Within PBEsol, In2Al4N5As (space group Cm) is found to have a bulk modulus of 143 GPa.
Within HSE06, Zr2InB2 (space group Cmmm) is found to have a bulk modulus of 120 GPa.
InPS3Se (space group P1) was studied in PBEsol, where its bulk modulus equals 20 GPa.
Within HSEsol, SrCa2Ga4 (space group Immm) is found to have a bulk modulus of 42 GPa.
Within PBEsol, CdScSe2 (space group P4/mmm) is found to have a bulk modulus of 76 GPa.
Within PBEsol, Zr6Cr3Ir2Au (space group Cmmm) is found to have a bulk modulus of 166 GPa.
Within PET-OMat-S (machine-learned potential), RbNaZn2As2 (space group P-3m1) is found to have a bulk modulus of 32 GPa.
Within HSE06, Co4Al3Si (space group P4/mmm) (remark: doubtful) is found to have a bulk modulus of 146 GPa.